Calculated properties

Compound & Symmetry & Case & Functional & Result \\
\hline
Ge2SiN4 & P21/m & (010) surface, 4.6 Å film & DFT-PBEsol & nearest-neighbor distance averaged over all atoms 1.745 angstrom; extent of the slab's atomic coordinates along the surface normal 3.762 angstrom; min. internuclear distance 1.630 angstrom \\
Bi$_2$InSbS$_6$ & No. 8 & ultrathin sheet, 1 monolayer & PBE+D3(BJ) & nearest-neighbor distance averaged over all atoms 2.562 angstrom; thickness between the outermost atoms 6.959 angstrom; unit-cell edge length a 3.777 angstrom; unit-cell edge length b 14.10 angstrom \\
monoclinic indium monoselenide & No. 12 & ultrathin sheet, 4 layers thick & PBE+D3(BJ) & nearest-neighbor distance averaged over all atoms 2.691 angstrom; thickness between the outermost atoms 16.52 angstrom; average interlayer spacing 4.425 angstrom \\
MnAu$_4$ (110) & No. 87 & 4.6-Å-thick slab & DFT-PBEsol & nearest-neighbor distance averaged over all atoms 2.684 angstrom; extent of the slab's atomic coordinates along the surface normal 3.232 angstrom; min. internuclear distance 2.654 angstrom \\
cobalt ditelluride (CoTe$_2$) & - & film with its surfaces parallel to the (010) planes, about 9 Å thick, with selenium in place of the outermost tellurium & DFT-PBEsol & nearest-neighbor distance averaged over all atoms 2.431 angstrom; thickness between the outermost atoms 7.586 angstrom; nearest-neighbor distance between a substituted site and the rest of the film 2.349 angstrom \\
PtPdF$_8$ (100) & No. 5 & 10.1-Å-thick slab & DFT-PBE & nearest-neighbor distance averaged over all atoms 1.922 angstrom; extent of the slab's atomic coordinates along the surface normal 9.797 angstrom; min. internuclear distance 1.876 angstrom \\
InCu$_3$O$_2$ (100) & No. 3 & 9.1-Å-thick slab & DFT-PBE & nearest-neighbor distance averaged over all atoms 1.933 angstrom; extent of the slab's atomic coordinates along the surface normal 7.506 angstrom; min. internuclear distance 1.822 angstrom \\
CdInAlO4 & R3m & (11-20) surface, 5.0 Å film & DFT-PBE & nearest-neighbor distance averaged over all atoms 1.956 angstrom; extent of the slab's atomic coordinates along the surface normal 3.938 angstrom; min. internuclear distance 1.776 angstrom \\
RuRhAl2 & P4/mmm & (110) surface, 4.2 Å film & DFT-PBE & nearest-neighbor distance averaged over all atoms 2.559 angstrom; extent of the slab's atomic coordinates along the surface normal 2.107 angstrom; min. internuclear distance 2.557 angstrom \\
tungstenite (tungsten disulfide) & No. 194 & ultrathin sheet, 4 layers thick & r2SCAN+D3(BJ) & nearest-neighbor distance averaged over all atoms 2.406 angstrom; thickness between the outermost atoms 21.76 angstrom; average interlayer spacing 6.212 angstrom \\
HgZn5Te6 & Cm & (010) surface, 19.5 Å film & DFT (r2SCAN) & nearest-neighbor distance averaged over all atoms 2.640 angstrom; extent of the slab's atomic coordinates along the surface normal 18.35 angstrom; min. internuclear distance 2.586 angstrom \\
arsenic(III) sulfide (As$_2$S$_3$) & - & ultrathin sheet & DFT-PBEsol & nearest-neighbor distance averaged over all atoms 2.267 angstrom; thickness between the outermost atoms 2.672 angstrom; unit-cell edge length a 4.153 angstrom; unit-cell edge length b 11.38 angstrom; mean interatomic distance between sulfur and its 2 nearest neighbouring atoms 2.287 angstrom \\
Rh$_3$Ni$_2$ (100) & No. 12 & 3.8-Å-thick slab & DFT-PBE & nearest-neighbor distance averaged over all atoms 2.519 angstrom; extent of the slab's atomic coordinates along the surface normal 2.763 angstrom; min. internuclear distance 2.500 angstrom \\
TiTaSi$_4$ (110) & No. 22 & 8.2-Å-thick slab & DFT (LDA) & nearest-neighbor distance averaged over all atoms 2.491 angstrom; extent of the slab's atomic coordinates along the surface normal 7.197 angstrom; min. internuclear distance 2.455 angstrom \\
D022 TaPd3 & I4/mmm & (100) surface, 5.9 Å film & DFT-PBE & nearest-neighbor distance averaged over all atoms 2.699 angstrom; extent of the slab's atomic coordinates along the surface normal 4.020 angstrom; min. internuclear distance 2.665 angstrom \\
ScInO$_3$ (0001) & No. 148 & 18.9-Å-thick slab & DFT (LDA) & nearest-neighbor distance averaged over all atoms 2.044 angstrom; extent of the slab's atomic coordinates along the surface normal 16.80 angstrom; min. internuclear distance 1.967 angstrom \\